Simulation summary

SiSF2 (space group Pnna) was studied in r2SCAN+rVV10, where its nearest neighbours (Si–F) equals 1.58 Å and its nearest neighbours (Si–S) equals 2.12 Å. Within r²SCAN, the lanthanum ruthenium aluminum germanide La3RuAl3Ge2 (space group P-62m) is found to have a resistivity times mean free path along worst axis of 36.5 ×10⁻¹⁶ Ω m². Within r2SCAN shifted to the HSE06 gap, YNb2O5N (space group P1) is found to have a refractive index at 589 nm (at 28° from b) of 2.30, a refractive index at 589 nm (at 37° from a) of 2.40 and a refractive index at 589 nm (at 27° from c) of 2.52. BiNiB3O7 (space group Aem2) was studied in r2SCAN+U, where its electrons per atom (filled shells, Bi 6s) equals 1.8, its band centre from the valence band top (filled shells, Bi 6s) equals -8.57 eV, its electrons per atom (filled shells, Bi 6p) equals 1.3, its band centre from the valence band top (filled shells, Bi 6p) equals -4.13 eV, its electrons per atom (filled shells, Ni 3d) equals 8.2 and its band centre from the valence band top (filled shells, Ni 3d) equals -2.31 eV. the potassium sodium cerium selenide KNaCe2Se4 (space group P2/m) was studied in r2SCAN+rVV10, where its largest spin moment within a sphere equals 1.02 μB. Within r²SCAN, the bismuth magnesium niobium oxide Bi3Mg2Nb3O14 (space group R-3m) is found to have a hole mass (in the ab plane) of 3.7 m_e and a hole mass (along c) of 0.98 m_e. intermetallic V5W4Ru (space group P4/mmm) was studied in r²SCAN, where its states at the Fermi level per eV per atom of its element (V 3d) equals 0.47, its states at the Fermi level per eV per atom of its element (W 5d) equals 0.37 and its states at the Fermi level per eV per atom of its element (Ru 4d) equals 0.27. intermetallic Nb10Sn7 (space group P-31m) was studied in r²SCAN, where its reflectance (450 nm) equals 47 %, its reflectance (550 nm) equals 50 %, its reflectance (633 nm) equals 52 % and its reflectance (650 nm) equals 53 %. Within r²SCAN, Li2BaGeSe2S2 (space group C2) is found to have an electrons per atom (filled shells, Ba 5p) of 6.0, a band centre from the valence band top (filled shells, Ba 5p) of -12.13 eV, an electrons per atom (filled shells, Ge 4s) of 1.2, a band centre from the valence band top (filled shells, Ge 4s) of -9.48 eV, an electrons per atom (filled shells, Ge 4p) of 2.2 and an electrons per atom (filled shells, Se 4p) of 4.9. Within r2SCAN+rVV10, BaYTe2F (space group P4/mmm) is found to have a bulk over shear modulus of 1.81, a longitudinal sound speed of 4.09 km/s, a transverse sound speed of 2.31 km/s, a mean sound speed of 2.57 km/s, a Debye temperature of 242 K and a minimum lattice thermal conductivity of 0.49 W/(m K). Within r2SCAN+rVV10, the strontium indium arsenide Sr3In2As4 (space group Pnnm) is found to have a hole mass (along c) of 0.33 m_e, a hole mass (along b) of 0.60 m_e and a hole mass (along a) of 0.80 m_e. Within r²SCAN, intermetallic Au2In3Ga (space group P-4m2) is found to have a mean Bader charge (Au) of -1.10 e, a mean Bader charge (In) of 0.60 e and a mean Bader charge (Ga) of 0.41 e.